crystal	system	method	remark	log10 of the ratio of the uptake rate on W(110) to that on Al2O3 at 250 °C	log10 of the ratio of the uptake rate on W(110) to that on Al2O3 at 400 °C	log10 of the ratio of the uptake rate on W(110) to that on Al2O3 at 550 °C
bare W(110) versus amorphous Al2O3 with 7.2 OH per nm²	initial uptake of WOCl4 with no inhibitor, precursor at 10 Pa	transition-state theory on r²SCAN+rVV10 (no better than guessing on published processes)	this method missed its lab check on sticking probabilities; first steps on ideal surfaces, not a film's selectivity; one patch of a glass that a learned potential made; the slab has a lower form; this approach missed its lab check on selectivity; uptake on Al2O3 may be too high; uptake on W(110) may be too high	0.0	0.0	0.0